With GGA-PBEsol, we obtain for Ti2CN in R-3m ([0001], [11-20] shear strain component = +4.5%) a density of states within about 0.2 eV of the Fermi level of 0.321 states/eV per atom, a mean Fermi velocity of 6.062 10⁵ m/s, an energy relative to the unstrained cell of 13.52 meV/atom and a shear stress of 9.856 GPa. With SCAN, we obtain for NiAs-type PtSb (under biaxial strain of +2% in the (0001) plane) a density of states within about 0.2 eV of the Fermi level of 0.395 states/eV per atom, a mean Fermi velocity of 8.500 10⁵ m/s, an energy relative to the unstrained cell of 12.28 meV/atom and a mean in-plane stress, positive in tension of 4.857 GPa. With SCAN, we obtain for AlInO3 in R3m (remark: doubtful) a density of states within about 0.2 eV of the Fermi level of 0.085 states/eV per atom. With r²SCAN, we obtain for cubic BaPbO3 in Pm-3m (remark: doubtful) a density of states within about 0.2 eV of the Fermi level of 0.092 states/eV per atom.